Computed values

According to LAK on r²SCAN geometries, an O atom (bonded to 1 Ga and 2 Zn; to 1 Ga and 3 Zn without the defect; 3.13 Å from the defect) at interstitial H (charge +1; as a hydroxyl; nearest metals Zn at 2.3 Å, Zn at 2.4 Å, Zn at 2.5 Å, Zn at 2.6 Å and In at 2.8 Å) in amorphous oxide with a metal composition of In:Ga:Zn = 1:3:6 (remark: such values missed their lab check; a learned potential made the glass; includes a lasting rearrangement of the glass; the sign means little, as η is near 1) has a ¹⁷O QCC (C_Q) of -4.14 MHz.
According to LAK on r²SCAN geometries, an O atom (bonded to 2 In and 1 Ga; 3.83 Å from the defect) at an O vacancy (charge +2; the missing O was bonded to 1 In and 2 Ga; nearest metals Ga at 2.2 Å, Ga at 2.4 Å, Ga at 2.8 Å, Ga at 2.8 Å and In at 2.9 Å) in amorphous In-Ga-O with In:Ga = 1:5 (remark: such values missed their lab check; a learned potential made the glass) has a ¹⁷O QCC (C_Q) of 4.76 MHz.
According to LAK on r²SCAN geometries, an O atom (bonded to 3 In; 3.54 Å from the defect) at interstitial H (charge -1; as a hydroxyl; nearest metals Ga at 2.5 Å, Zn at 2.7 Å, In at 2.7 Å, Ga at 3.0 Å and In at 3.0 Å) in amorphous oxide with a metal composition of In:Ga:Zn = 1:4:1 (remark: such values missed their lab check; a learned potential made the glass; it may ionize in a larger cell; metals trap two of the electrons, and in HSE06 such forms are almost never as stable as charge +1; includes a lasting rearrangement of the glass; the sign means little, as η is near 1) has a ¹⁷O QCC (C_Q) of -3.02 MHz.
At the r2SCAN level, an O atom (bonded to 3 In and 1 Ga at 2.08 to 2.27 Å) in amorphous In-Ga-O with In:Ga = 2:1 (quenched sample no. 6, free of defects) (remark: such values missed their lab check; a learned potential made the glass) shows a ¹⁷O QCC (C_Q) of 2.20 MHz and an electric-field-gradient (EFG) asymmetry η of 0.78.
According to r2SCAN, an O atom (bonded to 2 Ga and 1 Zn at 1.86 to 2.04 Å) in amorphous Ga-Zn-O with Ga:Zn = 1:1 (quenched sample no. 6, free of defects) (remark: such values missed their lab check; a learned potential made the glass) has a ¹⁷O QCC (C_Q) of 4.54 MHz and an electric-field-gradient (EFG) asymmetry η of 0.43.
At the LAK on r²SCAN geometries level, an O atom (bonded to 4 In; 3.03 Å from the defect) at interstitial H (charge +1; as a hydroxyl; nearest metals In at 2.6 Å, In at 2.6 Å, Zn at 2.7 Å, In at 2.8 Å and In at 3.3 Å) in amorphous oxide with a metal composition of In:Ga:Zn = 10:1:1 (remark: such values missed their lab check; a learned potential made the glass) shows a ¹⁷O QCC (C_Q) of 1.88 MHz.
According to HSE06 on r²SCAN geometries, an O atom (bonded to 2 In and 2 Zn at 1.92 to 2.23 Å) in amorphous In-Zn-O with In:Zn = 1:2 (quenched sample no. 4, free of defects) (remark: such values missed their lab check; a learned potential made the glass) has a ¹⁷O QCC (C_Q) of -1.77 MHz.
At the r2SCAN level, an O atom (bonded to 2 Ga and 1 Zn; to 3 Ga and 1 Zn without the defect; 2.66 Å from the defect) at an O vacancy holding one H (charge -1; as H on metal; the missing O was bonded to 1 In, 2 Ga and 1 Zn; nearest metals Zn at 1.9 Å, Ga at 1.9 Å, In at 2.5 Å, Ga at 2.9 Å and Ga at 3.1 Å) in amorphous InGaZnO4 (remark: such values missed their lab check; a learned potential made the glass; it may ionize in a larger cell; metals trap two of the electrons, and in HSE06 such forms are almost never as stable as charge +1; includes a lasting rearrangement of the glass) shows a ¹⁷O QCC (C_Q) of 4.19 MHz and an electric-field-gradient (EFG) asymmetry η of 0.45.
According to HSE06 on r²SCAN geometries, an O atom (bonded to 1 In and 2 Ga; 3.38 Å from the defect) at an O vacancy holding two H (charge +2; as one H on metal and a hydroxyl; the missing O was bonded to 2 In and 2 Ga; nearest metals Ga at 1.9 Å, Ga at 2.4 Å, In at 2.5 Å, In at 3.0 Å and In at 3.4 Å) in amorphous In-Ga-Zn oxide (In:Ga:Zn = 2:3:1) (remark: such values missed their lab check; a learned potential made the glass) has a ¹⁷O QCC (C_Q) of 5.26 MHz.
According to r2SCAN, an O atom (bonded to 1 In, 1 Ga and 2 Zn at 1.95 to 2.18 Å) in amorphous oxide with a metal composition of In:Ga:Zn = 2:1:2 (quenched sample no. 7, free of defects) (remark: such values missed their lab check; a learned potential made the glass) has a ¹⁷O QCC (C_Q) of 2.39 MHz and an electric-field-gradient (EFG) asymmetry η of 0.46.
According to HSE06 on r²SCAN geometries, an O atom (bonded to 3 Ga at 1.81 to 1.88 Å) in amorphous Ga-Zn oxide (Ga:Zn = 2:1) (defect-free, quenched sample 4) (remark: such values missed their lab check; a learned potential made the glass) has a ¹⁷O QCC (C_Q) of 5.26 MHz.
At the r2SCAN level, an O atom (bonded to 2 In and 1 Ga; 2.36 Å from the defect) at interstitial H (charge +1; as a hydroxyl; nearest metals In at 2.6 Å, In at 2.6 Å, In at 2.6 Å, Ga at 2.7 Å and In at 2.8 Å) in amorphous oxide with a metal composition of In:Ga:Zn = 3:1:1 (remark: such values missed their lab check; a learned potential made the glass; includes a lasting rearrangement of the glass) shows a ¹⁷O QCC (C_Q) of 3.96 MHz and an electric-field-gradient (EFG) asymmetry η of 0.37.
At the LAK on r²SCAN geometries level, an O atom (bonded to 3 In; 3.27 Å from the defect) at interstitial H (charge +1; as a hydroxyl; nearest metals In at 2.4 Å, In at 2.6 Å, Zn at 2.8 Å, In at 2.8 Å and In at 2.8 Å) in amorphous In-Zn-O with In:Zn = 5:1 (remark: such values missed their lab check; a learned potential made the glass) shows a ¹⁷O QCC (C_Q) of 3.72 MHz.
At the r2SCAN level, an O atom (bonded to 4 Zn; 3.41 Å from the defect) at an O vacancy (charge 0; the missing O was bonded to 1 In and 3 Zn; nearest metals Zn at 1.9 Å, In at 2.2 Å, Zn at 2.3 Å, Zn at 2.3 Å and In at 3.3 Å) in amorphous In-Zn-O with In:Zn = 2:1 (remark: such values missed their lab check; a learned potential made the glass; includes a lasting rearrangement of the glass) shows a ¹⁷O QCC (C_Q) of -2.26 MHz and an electric-field-gradient (EFG) asymmetry η of 0.68.
At the LAK on r²SCAN geometries level, an O atom (bonded to 1 Ga and 2 Zn; to 1 Ga and 3 Zn without the defect; 1.57 Å from the defect) at an O vacancy holding two H (charge +2; as one H on metal and a hydroxyl; the missing O was bonded to 2 Ga and 1 Zn; nearest metals Ga at 1.9 Å, Ga at 1.9 Å, Ga at 2.9 Å, Zn at 3.0 Å and Zn at 3.3 Å) in amorphous Ga-Zn-O with Ga:Zn = 1:2 (remark: such values missed their lab check; a learned potential made the glass) shows a ¹⁷O QCC (C_Q) of 3.27 MHz.
According to LAK on r²SCAN geometries, an O atom (bonded to 3 In and 1 Zn; 2.97 Å from the defect) at an O vacancy with one H 4.2 Å away (charge +1; as H on metal; the missing O was bonded to 3 In and 1 Zn; the metals nearest to the vacant site are In at 2.0 Å, In at 2.3 Å, In at 2.5 Å, Zn at 2.6 Å and Zn at 2.6 Å) in amorphous In-Zn-O with In:Zn = 1:1 (remark: such values missed their lab check; a learned potential made the glass) has a ¹⁷O QCC (C_Q) of 1.35 MHz.